Computed values

* orthorhombic GeSe$_{2}$Sn (space group Pmn2$_{1}$), at T = 300 K: r2SCAN+rVV10 median speed (heat carriers along the best direction) 1.3 km/s, median lifetime (heat carriers along the best direction) 9.3 ps